Simulation summary

When a (001) film of Y3AlSe2 (about 13 Å thick (on the ordered crystal's own axes), with Sc for the outermost Y) is calculated with r²SCAN, the density of states within about 0.2 eV of the Fermi level is 0.218 states/eV per atom.
We ran PBEsol on the (101) TaCu5 surface [P4/mmm, no. 123] (d_slab = 5.2 Å) and found that its density of states within about 0.2 eV of the Fermi level is 0.740 states/eV per atom.
We ran PBEsol on the (100) vanadium digermanide surface [I4/mmm, no. 139] (d_slab = 8.1 Å) and found that its density of states within about 0.2 eV of the Fermi level is 0.709 states/eV per atom, its spin polarisation near the Fermi level is 12.76 % and its largest spin moment on one atom is 1.273 μB.
We ran LDA on the (110) Ti2InGa surface [P4/mmm, no. 123] (d_slab = 8.1 Å) and found that its density of states within about 0.2 eV of the Fermi level is 1.112 states/eV per atom.